Calculations on Sc6AlGaO2 [Fmmm] with r2SCAN-L yield a density of states within about 0.2 eV of the Fermi level of 0.557 states/eV per atom.
Calculations on TiZnBi [I4/mmm] with DFT (LDA) yield a density of states within about 0.2 eV of the Fermi level of 0.692 states/eV per atom.
With DFT-PBEsol, we obtain for TiFeNiAl [F-43m] a density of states within about 0.2 eV of the Fermi level of 0.825 states/eV per atom, a mean Fermi velocity of 2.723 10⁵ m/s, a spin polarisation near the Fermi level of 0.30 %, a shear modulus (Hill average) of 69.42 GPa, a Young's modulus (Hill average) of 185.5 GPa and an elastic constant C11 of 231.5 GPa.
With DFT-PBEsol, we obtain for Ta3Ti3Ir2 [R32] (in the Zr3Ti3Ir2 lattice) a density of states within about 0.2 eV of the Fermi level of 0.831 states/eV per atom.
Calculations on Ba2Ag3Se2Te2 [I4/mmm] with DFT-PBEsol yield a density of states within about 0.2 eV of the Fermi level of 0.138 states/eV per atom.
With PBEsol+SOC, we obtain for MnCo2Tl3 [P4/mmm] a density of states within about 0.2 eV of the Fermi level of 1.117 states/eV per atom, a largest spin moment on one atom of 3.740 μB and a largest orbital moment on one atom, in size of 0.106 μB.
With DFT-r2SCAN, we obtain for MnInAl2 [I4/mmm] a density of states within about 0.2 eV of the Fermi level of 0.441 states/eV per atom, a mean Fermi velocity of 5.869 10⁵ m/s, a spin polarisation near the Fermi level of -1.57 % and a largest spin moment on one atom of 3.174 μB.
Calculations on ScIrCoGe [F-43m] (at 15 GPa) with optB88-vdW yield a density of states within about 0.2 eV of the Fermi level of 0.329 states/eV per atom, a mean Fermi velocity of 4.268 10⁵ m/s, a spin polarisation near the Fermi level of 80.35 % and a largest spin moment on one atom of 0.898 μB.